Computed values

| crystal | space group | case | theory | remark | result |
|---|---|---|---|---|---|
| Pb2HgO2Cl2 | C2/m | (010) slab, slab thickness = 7.8 Å | DFT (PBEsol) | - | surface energy 0.33 J m-2 |
| TiTaIn2 | P4/mmm | - | DFT (LDA) | - | electronic density of states near the Fermi level (within about 0.2 eV) 0.613 states/eV per atom; ⟨vF⟩ 3.765 10⁵ m/s |
| PbO2 | Pnma | cadmium substitutional on lead, 1 out of 8 | hybrid DFT (HSE06) | - | electronic density of states near the Fermi level (within about 0.4 eV) 0.535 states/eV per atom |
| SrCuGaN | P4/nmm | (100) slab, slab thickness = 15.0 Å | DFT (PBEsol) | - | surface energy 1.04 J m-2 |
| HfSnGe2O8 | Imm2 | neutral H interstitial, 36-atom cell, from the pure elements | DFT (PBEsol) | - | formation energy 0.73 eV |
| Ga-III | I4/mmm | - | MVS | - | electronic density of states near the Fermi level (within about 0.2 eV) 0.352 states/eV per atom; ⟨vF⟩ 18.04 10⁵ m/s |
| SrZn2Al6 | P4/mmm | - | optB86b-vdW | doubtful | electronic density of states near the Fermi level (within about 0.4 eV) 0.414 states/eV per atom |
| BaAlSnH | P3m1 | - | PET-OMat-S (machine-learned potential) | - | lowest q = 0 optical phonon frequency ν_opt (minus sign if imaginary) 97.86 cm-1 |
| Ca6Mg2O | Fm-3m | (111) slab, slab thickness = 11.7 Å | DFT (r2SCAN) | - | surface energy 0.64 J m-2 |
| Co3PdN | Pm-3m | neutral vacant palladium site, supercell size: 40 atoms, reference: pure elements | MACE-MPA-0 (machine-learned potential) | - | formation energy 1.54 eV |
| Sn3Ge4Si5 | Pm | lead substitutional on silicon (site 3 of 5), 1 out of 10 | DFT (PBEsol) | - | electronic density of states near the Fermi level (within about 0.4 eV) 0.079 states/eV per atom |
| WMoS2Te2 | - | selenium substitutional on sulfur (next to 1 Mo and 2 W) in a sheet, 1 out of 12 | PET-OMat-S+D3(BJ) (machine-learned potential) | - | energy of substitution 0.46 eV |
| YbAg2Si2 | I4/mmm | (100) slab, slab thickness = 8.3 Å | DFT (PBEsol) | - | computed E_gap 0.00 eV |
| Mg5HfAu6 | P-1 | neutral antisite hafnium on the magnesium sublattice (site 1 of 3), supercell size: 24 atoms, reference: pure elements | LDA+SOC | doubtful: it includes the strain energy of another functional's geometry | formation energy 0.33 eV |
| Ir5Pt | Cmmm | (100) slab, slab thickness = 5.8 Å | HSEsol | - | electronic density of states near the Fermi level (within about 0.2 eV) 0.995 states/eV per atom |
| Fe2Ir | C2/m | (100) slab, slab thickness = 8.3 Å | BEEF-vdW | - | electronic density of states near the Fermi level (within about 0.2 eV) 1.204 states/eV per atom; spin polarization ratio near the Fermi energy -5.46 %; highest spin magnetic moment among all atomic sites 2.945 Bohr magnetons |
| In4AlAs4Sb | Cm | - | DFT (PBEsol) | - | atomic volume 28.5 Å^3/atom |
| Ti4InGa | C2/m | (100) slab, slab thickness = 13.5 Å | DFT (PBEsol) | - | work function Φ 3.90 eV |
| NbRhNi | Amm2 | (010) slab, slab thickness = 7.2 Å | mBEEF | - | electronic density of states near the Fermi level (within about 0.2 eV) 0.920 states/eV per atom |
| LuTaO4 | C2/m | - | r2SCAN+rVV10 | doubtful | reciprocal of the direction-averaged inverse hole effective mass 5.544 m_e |
| Y2Sc4O9 | Cm | neutral antisite scandium on the yttrium sublattice (site 2 of 2), supercell size: 30 atoms, reference: pure elements | hybrid DFT (HSE06) | - | formation energy 0.07 eV |
| Y5N | R-3m | phosphorus substitutional on nitrogen, 1 out of 4 | DFT (r2SCAN) | - | energy of substitution 0.74 eV |
| TiSiO4 | P21/c | (001) surface, 9.5 Å film | DFT (PBEsol) | - | electron affinity (EA) 4.35 eV |
| Y3Pt2Ga4 | C2/m | (001) surface, 15.4 Å film | mTASK | - | work function Φ 3.49 eV |
| ZrSSe | P3m1 | chlorine substitutional on selenium (site 5 of 5), 1 out of 15 | r2SCAN+D3(BJ) | - | unit cell dimension a 3.718 Å; cell length c 30.09 Å; doped-site bond distance d_avg, averaged over the 3 nearest neighbours 2.707 Å; lattice volume change on a per-atom basis -0.454 % |
| WC-type RuB | - | - | hybrid DFT (HSE06) | - | electronic density of states near the Fermi level (within about 0.2 eV) 0.207 states/eV per atom; ⟨vF⟩ 8.579 10⁵ m/s |
| InSn3 | I4/mmm | - | hybrid DFT (HSE06) | - | electronic density of states near the Fermi level (within about 0.2 eV) 0.445 states/eV per atom; ⟨vF⟩ 12.75 10⁵ m/s |
| CsLuTe2 | P6_3/mmc | zirconium substitutional on lutetium, 1 out of 8 | DFT (r2SCAN) | - | total spin magnetic moment of the cell 1 Bohr magnetons; highest spin magnetic moment among all atomic sites 0.601 Bohr magnetons |
| HfTiAsP | P-3m1 | (11-20) surface, 5.4 Å film | PET-MAD-S 1.6 (machine-learned potential) | - | surface energy 1.83 J m-2 |
| Na2SnF6 | P-31m | Mg substituting for Na, 1 in 6 | hybrid DFT (HSE06) | - | computed largest Eg near the Fermi energy 6.547 eV; computed E_gap (HOMO-LUMO) 0.000 eV |
| AlB2-type ZrB2 | P6/mmm | sodium substitutional on zirconium, Na doping level: 25% | SOGGA | - | electronic density of states near the Fermi level (within about 0.4 eV) 0.239 states/eV per atom |
| stannite Cu2ZnGeSe4 | I-42m | Ga substituting for Ge, 1 in 4 | DFT (r2SCAN) | - | computed E_gap (HOMO-LUMO) 0.000 eV |